DFT results

monoclinic cesium bismuth sulfide (CsBiS₂) in C2/c, No. 15
functional: r2SCAN+rVV10
B_0: 16 GPa

BeGaReO6 in P21212
functional: r2SCAN+rVV10
B_0: 41 GPa

antiperovskite Lu₃AlC
functional: r²SCAN
B_0: 94 GPa

La2ZnO2Cl4 in P-4m2
functional: r2SCAN+rVV10
B_0: 46 GPa

hexagonal GdPtGeH in P-6m2, No. 187
functional: r²SCAN
B_0: 132 GPa

cubic neodymium copper antimonide (Nd₃Cu₃Sb₄) in I-43d, No. 220
functional: r2SCAN+rVV10
B_0: 82 GPa

monoclinic sodium chromium titanium oxide (Na₃Cr₃Ti₂O₁₀) in Cm, No. 8
functional: r²SCAN
B_0: 95 GPa

tetragonal thallium nickel selenide (TlNi₂Se₂) in I4/mmm, No. 139
functional: r2SCAN+rVV10
B_0: 53 GPa

rhombohedral intermetallic Pd₄Sn₇Bi in R3m, No. 160
functional: r²SCAN
B_0: 87 GPa

hexagonal intermetallic Os₃Ir₂Cu in P-6m2, No. 187
functional: r²SCAN
B_0: 342 GPa

CoBeSi in Pnma
functional: r²SCAN
B_0: 160 GPa

Ti6BeAs2 in P-62m
functional: r²SCAN
B_0: 142 GPa

orthorhombic bismuth copper palladium oxide (BiCuPd₂O₆) in Cmmm, No. 65
functional: r2SCAN+rVV10
B_0: 188 GPa

triclinic rubidium niobium vanadium oxide (Rb₅Nb₄VO₁₅) in P1, No. 1
functional: r2SCAN+rVV10
B_0: 62 GPa

monoclinic potassium niobium vanadium oxide (KNbV₂O₈) in C2/m, No. 12
functional: r2SCAN+rVV10
B_0: 33 GPa

anti-CdI2-type dititanium oxide in P-3m1, No. 164
functional: GGA-PBE
B_0: 182 GPa

hexagonal vanadium molybdenum nitride (VMo₂N₃) in P-6m2, No. 187
functional: r²SCAN
B_0: 367 GPa

monoclinic Ti₃MoC₂Se₂ in P2₁/m, No. 11
functional: GGA-PBE
B_0: 165 GPa

K2NaInBi2 in Pmc21
functional: r2SCAN+rVV10
B_0: 23 GPa

tetragonal intermetallic PtZnGa in P4/nmm, No. 129
functional: r²SCAN
B_0: 125 GPa

orthorhombic Zn₂Ru₅Se₁₀S₂ in Pmn2₁, No. 31
functional: r²SCAN
B_0: 123 GPa

tetragonal hafnium aluminum oxide (Hf₆Al₂O) in I4/mmm, No. 139
functional: r²SCAN
B_0: 132 GPa

monoclinic Ni₃HfB₂O₈ in P2₁/c, No. 14
functional: r2SCAN+U
B_0: 176 GPa

trigonal Cs₃TlV₂O₆F₂ in P-3m1, No. 164
functional: r2SCAN+rVV10
B_0: 29 GPa

TiRhGe in Pnma
functional: r²SCAN
B_0: 183 GPa

orthorhombic zinc beryllium oxide (ZnBeO₂) in Pna2₁, No. 33
functional: GGA-PBE
B_0: 165 GPa

rhombohedral aluminum arsenite (AlAsO₃) in R-3, No. 148
functional: r2SCAN+rVV10
B_0: 57 GPa

Sn2(PO4)Cl in Ama2
functional: r2SCAN+rVV10
B_0: 39 GPa

orthorhombic lutetium(III) selenide (Lu₂Se₃) in Pnma, No. 62
functional: r²SCAN
B_0: 74 GPa

orthorhombic sodium gallium hydride (NaGaH₄) in Cmcm, No. 63
functional: r²SCAN
B_0: 16 GPa

orthorhombic intermetallic TaIr in Pmma, No. 51
functional: GGA-PBE
B_0: 274 GPa

monoclinic Nb₄O₉I₂ in C2/m, No. 12
functional: r2SCAN+rVV10
B_0: 59 GPa